When Cs2H2S [I4/mmm] (on the lattice of Rb2H2S) is calculated with HSE06 hybrid DFT, the mean nearest-neighbour (NN) spacing is 2.255 Å and the average of the 18 shortest interatomic distances from the Cs site is 3.567 Å.

We ran DFT (PBEsol) on CrMo2O6V [No. 146] (at 8 GPa) and found that its average DOS within approximately ±0.2 eV of the Fermi level is 0.431 states/eV per atom.

We ran DFT-LDA on Pb4STe3 [No. 12] (uniaxial strain ε = -1.5% along [010]) and found that its computed E_g (direct) is 0.609 eV.

When BrCaCl5Mn [No. 1] is calculated with DFT-LDA (remark: doubtful: it includes the strain energy of another functional's geometry), the E_mix (ref. CaMnCl6 and CaMnBr6, both C2) is -1.234 meV atom⁻¹.

When Rh4W [No. 87] is calculated with r2SCAN meta-GGA, the lowest zone-center optical phonon frequency (negative if imaginary) is 130.6 cm⁻¹.

When Sc3SeTe2 [No. 164] is calculated with r2SCAN meta-GGA, the ΔE_f is -1.45 eV/atom.

When Mo2Nb4Ta3 [No. 164] (in the Nb4W3Mo2 lattice) is calculated with DFT (PBEsol), the computed energy gap is 0.00 eV.

We ran r2SCAN meta-GGA on thortveitite-type Sc2Ge2O7 [C2/m] and found that its average distance d_avg from Ge to the 4 nearest atoms is 1.747 Å.